First-principles data

Within DFT-PBE, inverse perovskite Sc3AlC is found to have a mean density of states in a window of roughly ±0.4 eV centred on EF of 0.350 states/eV per atom.

A (001)-cut slab of Al (≈10-Å-thick layer) was studied in DFT-PBEsol, where its E_vac − EF equals 4.34 eV.

PbCdSSe(11-20) (space group R3m) (8.2 Å thick layer) was studied in DFT-PBEsol, where its average nearest-neighbor distance equals 2.601 Å, its extent of the slab's atomic coordinates along the surface normal equals 6.918 Å and its shortest interatomic contact equals 2.520 Å.

Within PBE+D3(BJ), a V_C[0] center in C2As2Te (space group P-3m1) (supercell of 35 atoms) is found to have a mean density of states in a window of roughly ±0.4 eV centred on EF of 0.229 states/eV per atom.

Within LDA (VWN), a two-dimensional (2D) nanosheet of HfPtS2Se2 (space group Pm) (2 ML) is found to have a computed band-gap energy of 0.17 eV.

Within DFT-PBE, the (100) surface of RbCuTe (space group P4/nmm) (9.4 Å film) is found to have an electron affinity χ of 2.23 eV.

Within DFT-PBE, the (110) surface of orthorhombic tridymite (SiO2) (space group C2221) (4.4 Å film) is found to have a computed band-gap energy of 5.39 eV. In experiments on bulk SiO2 (amorphous, fused silica), the band gap is 9.0 eV (298 K).

Within SCAN, an Au_Ni center (16-fold site) in AuBe5-type HfNi5 (1-in-20 replacement) (remark: doubtful) is found to have a mean density of states in a window of roughly ±0.4 eV centred on EF of 0.892 states/eV per atom.

Within DFT-PBEsol, ScInGa4Al6N12 (space group P1) (remark: doubtful: it relaxed to a cell whose proportions differ from the given one's by over 8%) is found to have a me* of 0.26 mₑ.

Within DFT-PBE, a Si_Al center in ordered Ga0.75Al0.25As (space group P3m1) (1-in-4 replacement) is found to have a computed largest gap near EF of 0.261 eV and a computed HOMO-LUMO energy gap ΔEHL of 0.000 eV. In experiments on Ga0.75Al0.25As (alloy, F-43m), the band gap is 1.81 eV (film, 300 K, direct, reflectivity).

InLiO (space group P4/mmm) was studied in DFT-PBEsol, where its lattice parameter a equals 2.981 Å and its c lattice constant equals 4.459 Å.

ordered Ni2Ge0.25Si0.75 (space group Pm) was studied in r²SCAN+rVV10, where its mean density of states in a window of roughly ±0.4 eV centred on EF equals 0.410 states/eV per atom.

A Sc_Hf center in Hf2Ag (space group I4/mmm) (with 5.56% scandium) was studied in DFT-PBEsol, where its mean density of states in a window of roughly ±0.4 eV centred on EF equals 0.491 states/eV per atom.

Within SevenNet-l3i5 (machine-learned potential), CsRbBr2 (space group P4/mmm) is found to have a C44 of 3.34 GPa, a νH of 0.313, a vL (polycrystal) of 2.344 km s⁻¹, a shear sound speed (polycrystalline) of 1.222 km s⁻¹ and a θD from the mean sound velocity of 119.3 K.

Si2CGe(11-20) (space group R3m) (5.0 Å thick layer) was studied in PBE+D3(BJ) (remark: doubtful: it includes the strain energy of another functional's geometry), where its γ_surf equals 0.93 J/m².

The (100) surface of FeCoB2 (space group I-4m2) (4.4 Å film) was studied in DFT-PBEsol, where its γ_surf equals 3.59 J/m².

FeCoTi2 (space group Fm-3m) was studied in EAM (force field), where its V/N equals 14.1 Å³ per atom.

An Al_Pt[0] center in PtInAl (space group F-43m) (supercell size: 24 atoms, reference: pure elements) was studied in DFT-PBEsol, where its E_form equals 2.01 eV.

Within DFT-PBEsol, the (010) surface of Zn5S4Se (space group Cm) (3.8 Å film) is found to have an electron affinity χ of 3.25 eV.

Within DFT (LDA), GaAlPSb(11-20) (space group P3m1) (6.1 Å thick layer) (remark: doubtful: it includes the strain energy of another functional's geometry) is found to have a γ_surf of 0.66 J/m².

The (100) surface of D022 TaPd3 (space group I4/mmm) (3.9 Å film) was studied in r²SCAN+rVV10, where its mean density of states in a window of roughly ±0.2 eV centred on EF equals 1.087 states/eV per atom.

A N_P[0] center (site 2 of 3) in AlB5N3P3 (space group Cm) (supercell size: 36 atoms, reference: pure elements) was studied in SevenNet-l3i5+D3(BJ) (machine-learned potential) (remark: doubtful: it relaxed to a cell whose proportions differ from the given one's by over 8%), where its E_form equals -1.19 eV.

Within DFT-PBE, MoGeSi(100) (space group I4mm) (8.1 Å thick layer) is found to have a computed band-gap energy of 0.00 eV.

Within PBE+D3(BJ), a V_W[0] center (site 3 of 3) in TaW3S8 (space group Pmm2) (supercell of 24 atoms) is found to have a mean density of states in a window of roughly ±0.4 eV centred on EF of 0.539 states/eV per atom.

CsK3Na4Se4 (space group P-43m) was studied in PBEsol+D3, where its enthalpy of formation equals -1.10 eV/atom.

Within r²SCAN+D4, a neutral Cd vacancy (site 1 of 2) in BaSrCd4P4 (space group C2/m) (30-atom cell, from the pure elements) (remark: doubtful: it includes the strain energy of another functional's geometry) is found to have an E_form of 2.64 eV.

The (11-20) surface of CoCu (space group P-6m2) (6.1 Å film) was studied in DFT-PBEsol, where its average nearest-neighbor distance equals 2.355 Å, its extent of the slab's atomic coordinates along the surface normal equals 4.906 Å and its shortest interatomic contact equals 2.276 Å.

Within DFT-PBE, FeNi2B3 (space group C2/m) is found to have a mean bond length at the Fe site for 7-fold coordination of 2.130 Å.

Hf5C2N3 (space group I4/mmm) was studied in DFT-PBE (remark: doubtful: it includes the strain energy of another functional's geometry), where its enthalpy of formation equals -1.62 eV/atom.

Within DFT-PBEsol, Si3C (space group R3m) is found to have a V/N of 14.1 Å³ per atom.

wurtzite InP(10-10) (space group P63mc) (3.6 Å thick layer) was studied in revPBE+D3(BJ) (remark: doubtful: it includes the strain energy of another functional's geometry), where its γ_surf equals 0.70 J/m². In experiments on InP (F-43m), the surface energy is 0.86 J/m² (single crystal, (110) face, indentation bend fracture).

WMo2AlN4 (space group Cm) was studied in DFT-PBE, where its enthalpy of formation equals -0.36 eV/atom.